First-principles data

a 2-atom Co cluster on Si(100)-(2×1), with one H on each dimer atom, lowest form found, including any reaction with the surface by GGA-PBEsol (remark: the same calculation in r2SCAN+rVV10 missed its lab check; an atom lies within the surface; it reacts with the surface, and a lower structure may well be missing) -> binding energy per atom against isolated adatoms (positive if bound) -0.11 eV, energy per atom relative to the bulk metal 1.00 eV, binding energy per atom against free atoms (positive if bound) 4.82 eV
a 4-atom Ru cluster on bare tetragonal W2N(001), of the β-Mo2N type, lowest form found, unreacted with the surface by RPBE (remark: the same calculation in r2SCAN+rVV10 missed its lab check; rests on an intact structure that is metastable against reacting with the surface; the surface is metastable, as it has a lower form) -> binding energy per atom against isolated adatoms (positive if bound) 0.03 eV, energy to detach one atom as an isolated adatom 0.49 eV, energy per atom relative to the bulk metal 0.83 eV, binding energy per atom against free atoms (positive if bound) 5.15 eV, energy to split into adsorbed clusters of 2 and 2 atoms 1.37 eV
a 2-atom Co cluster on bare NiSi(010), in the setting Pnma, whose b is the shortest axis, lowest form found, including any reaction with the surface by RPBE (remark: the same calculation in r2SCAN+rVV10 missed its lab check; may include a change of the surface itself; it reacts with the surface, and a lower structure may well be missing; the thin slab distorts; the surface is metastable, as it has a lower form) -> binding energy per atom against isolated adatoms (positive if bound) -0.01 eV, energy per atom relative to the bulk metal -0.26 eV, binding energy per atom against free atoms (positive if bound) 4.61 eV
a 6-atom W cluster on TiN(111), with a full layer of F in the places of the next N, lowest form found, unreacted with the surface by RPBE (remark: the same calculation in r2SCAN+rVV10 missed its lab check; a larger cell may hold a lower, longer shape; rests on an intact structure that is metastable against reacting with the surface; the heaped form may be barely stable, or a saddle; an idealized termination) -> binding energy per atom against isolated adatoms (positive if bound) 4.37 eV, energy to detach one atom as an isolated adatom 5.79 eV, energy per atom relative to the bulk metal 3.26 eV, binding energy per atom against free atoms (positive if bound) 4.40 eV, energy to split into adsorbed clusters of 4 and 2 atoms 7.43 eV, energy to split into adsorbed clusters of 3 and 3 atoms 7.60 eV
a 2-atom Mo cluster on Ru(0001), with a full layer of H in fcc hollows, lowest form found, including any reaction with the surface by GGA-PBEsol (remark: the same calculation in r2SCAN+rVV10 missed its lab check; it reacts with the surface, and a lower structure may well be missing) -> binding energy per atom against isolated adatoms (positive if bound) 0.71 eV, energy per atom relative to the bulk metal 1.86 eV, binding energy per atom against free atoms (positive if bound) 5.25 eV
a 2-atom Ir cluster on bare MgO(100), lowest form found, unreacted with the surface by GGA-PBEsol (remark: the same calculation in r2SCAN+rVV10 missed its lab check) -> binding energy per atom against isolated adatoms (positive if bound) 1.41 eV, energy to detach one atom as an isolated adatom 2.82 eV, energy per atom relative to the bulk metal 4.55 eV, binding energy per atom against free atoms (positive if bound) 3.83 eV
Ni_4 on the (101) surface of α-cristobalite SiO2 bearing 4.9 F atoms per nm², lowest form found, unreacted with the surface by r²SCAN+rVV10 (remark: this method missed its lab check; an atom lies within the surface; includes the cost of raising sunken adatoms to the surface) -> binding energy per atom against isolated adatoms (positive if bound) 1.45 eV
cluster of 2 Mo atoms on W(110) precovered with 0.5 ML of O at threefold sites in a (2×1) pattern, lowest form found, including any reaction with the surface by r²SCAN+rVV10 (remark: this method missed its lab check; it reacts with the surface, and a lower structure may well be missing) -> binding energy per atom against isolated adatoms (positive if bound) 1.08 eV, energy per atom relative to the bulk metal 1.28 eV, binding energy per atom against free atoms (positive if bound) 4.71 eV
Ta_5 cluster adsorbed on Cu(100), lowest form found, unreacted with the surface by RPBE (remark: the same calculation in r2SCAN+rVV10 missed its lab check) -> binding energy per atom against isolated adatoms (positive if bound) 1.98 eV, energy to detach one atom as an isolated adatom 2.40 eV, energy per atom relative to the bulk metal 1.68 eV, binding energy per atom against free atoms (positive if bound) 5.79 eV, energy to split into adsorbed clusters of 3 and 2 atoms 2.91 eV
α-Al2O3(0001)-supported Ti_6 cluster (bare support), lowest form found, unreacted with the surface by HSE06+D3(BJ)//r²SCAN+rVV10 (remark: the same calculation in r2SCAN+rVV10 missed its lab check; the program warned about an electronic state; the flat form isn't level) -> binding energy per atom against isolated adatoms (positive if bound) 0.48 eV, binding energy per atom against free atoms (positive if bound) 3.85 eV, energy to split into adsorbed clusters of 4 and 2 atoms 0.79 eV
In cluster with 3 atoms on a free-standing MoS2 single layer containing V_S at one in 16 top S sites, lowest form found, unreacted with the surface by rev-vdW-DF2 (remark: the same calculation in r2SCAN+rVV10 missed its lab check; each separated part has a vacancy of its own; a much lower form may have been missed; a cluster changed between flat and heaped in this method; the heaped form may be barely stable, or a saddle; the flat form isn't level) -> binding energy per atom against isolated adatoms (positive if bound) -0.24 eV, energy to detach one atom as an isolated adatom -0.32 eV
2-atom Ta cluster on θ-TaN(0001) with a full layer of NH in the sites of the next N, lowest form found, including any reaction with the surface by RPBE (remark: the same calculation in r2SCAN+rVV10 missed its lab check; it reacts with the surface, and a lower structure may well be missing; an idealized termination) -> binding energy per atom against isolated adatoms (positive if bound) 0.17 eV, energy per atom relative to the bulk metal -0.44 eV, binding energy per atom against free atoms (positive if bound) 7.92 eV
cluster of 2 Ta atoms on the bare InP(110) surface, lowest form found, including any reaction with the surface by r²SCAN+rVV10 (remark: this method missed its lab check; an atom lies within the surface; it reacts with the surface, and a lower structure may well be missing) -> binding energy per atom against isolated adatoms (positive if bound) 0.75 eV, energy per atom relative to the bulk metal 1.61 eV, binding energy per atom against free atoms (positive if bound) 6.69 eV
cluster of 5 Mo atoms on the bare NiAl(110) surface, lowest form found, unreacted with the surface by RPBE (remark: the same calculation in r2SCAN+rVV10 missed its lab check) -> binding energy per atom against isolated adatoms (positive if bound) 1.66 eV, energy to detach one atom as an isolated adatom 1.28 eV, energy per atom relative to the bulk metal 1.59 eV, binding energy per atom against free atoms (positive if bound) 4.06 eV
Sn_5 on single-layer WSe2, lowest form found, unreacted with the surface by r²SCAN+rVV10 (remark: this method missed its lab check) -> binding energy per atom against isolated adatoms (positive if bound) 1.66 eV, energy to detach one atom as an isolated adatom 2.22 eV, binding energy per atom against free atoms (positive if bound) 2.64 eV, energy to split into adsorbed clusters of 3 and 2 atoms 3.07 eV
Ti_5 cluster adsorbed on Mo(110), lowest form found, unreacted with the surface by r²SCAN+rVV10 (remark: this method missed its lab check) -> binding energy per atom against isolated adatoms (positive if bound) 0.27 eV, energy to detach one atom as an isolated adatom 0.29 eV, energy per atom relative to the bulk metal -0.24 eV, binding energy per atom against free atoms (positive if bound) 5.12 eV, energy to split into adsorbed clusters of 3 and 2 atoms 0.68 eV
Ir_3/β-Si3N4(10-10), NH2 density 4.5 nm⁻², NH density 4.5 nm⁻², lowest form found, unreacted with the surface by GGA-PBEsol (remark: the same calculation in r2SCAN+rVV10 missed its lab check; an atom lies within the surface; may include a change of the surface itself; rests on an intact structure that is metastable against reacting with the surface) -> binding energy per atom against isolated adatoms (positive if bound) 1.42 eV, energy to detach one atom as an isolated adatom 2.86 eV
a 6-atom Re cluster on graphene, lowest form found, unreacted with the surface by rev-vdW-DF2 (remark: the same calculation in r2SCAN+rVV10 missed its lab check) -> binding energy per atom against isolated adatoms (positive if bound) 4.54 eV, energy to detach one atom as an isolated adatom 6.39 eV, energy per atom relative to the bulk metal 3.35 eV, binding energy per atom against free atoms (positive if bound) 4.73 eV, energy to split into adsorbed clusters of 4 and 2 atoms 6.84 eV, energy to split into adsorbed clusters of 3 and 3 atoms 7.77 eV
2-atom Cu cluster on chlorinated monoclinic HfO2(-111), with 2.3 terminal Cl and 6.9 bridging Cl per nm², lowest form found, including any reaction with the surface by r²SCAN+rVV10 (remark: this method missed its lab check; it reacts with the surface, and a lower structure may well be missing) -> binding energy per atom against isolated adatoms (positive if bound) 0.08 eV, energy per atom relative to the bulk metal 2.02 eV, binding energy per atom against free atoms (positive if bound) 2.12 eV
a 5-atom Au cluster on bare WC(0001), ending in W, lowest form found, unreacted with the surface by r²SCAN+rVV10 (remark: this method missed its lab check; a larger cell may hold a lower, longer shape) -> binding energy per atom against isolated adatoms (positive if bound) 0.02 eV, energy to detach one atom as an isolated adatom 0.06 eV, energy per atom relative to the bulk metal -0.36 eV, binding energy per atom against free atoms (positive if bound) 4.18 eV, energy to split into adsorbed clusters of 3 and 2 atoms 0.25 eV
5-atom Mo cluster on bare C54-TiSi2(001), lowest form found, unreacted with the surface by RPBE (remark: the same calculation in r2SCAN+rVV10 missed its lab check; rests on an intact structure that is metastable against reacting with the surface; the thin slab distorts; the surface is metastable, as it has a lower form) -> binding energy per atom against isolated adatoms (positive if bound) 0.79 eV, energy to detach one atom as an isolated adatom 0.81 eV, energy per atom relative to the bulk metal 1.06 eV, binding energy per atom against free atoms (positive if bound) 4.60 eV, energy to split into adsorbed clusters of 3 and 2 atoms 1.64 eV
Rh_5 cluster adsorbed on Pt(111), lowest form found, unreacted with the surface by RPBE (remark: the same calculation in r2SCAN+rVV10 missed its lab check) -> binding energy per atom against isolated adatoms (positive if bound) 0.53 eV, energy to detach one atom as an isolated adatom 0.79 eV, energy per atom relative to the bulk metal 0.86 eV, binding energy per atom against free atoms (positive if bound) 4.13 eV, energy to split into adsorbed clusters of 3 and 2 atoms 0.88 eV
a 4-atom Sn cluster on bare AlN(10-10), lowest form found, unreacted with the surface by r²SCAN+rVV10 (remark: this method missed its lab check) -> binding energy per atom against isolated adatoms (positive if bound) 0.62 eV, energy to detach one atom as an isolated adatom 0.92 eV, binding energy per atom against free atoms (positive if bound) 3.46 eV, energy to split into adsorbed clusters of 2 and 2 atoms 1.24 eV
2-atom Ir cluster on bare hexagonal La2O3(0001), lowest form found, including any reaction with the surface by HSE06+D3(BJ)//r²SCAN+rVV10 (remark: the same calculation in r2SCAN+rVV10 missed its lab check; may include a change of the surface itself; it reacts with the surface, and a lower structure may well be missing) -> binding energy per atom against isolated adatoms (positive if bound) 0.96 eV, binding energy per atom against free atoms (positive if bound) 3.84 eV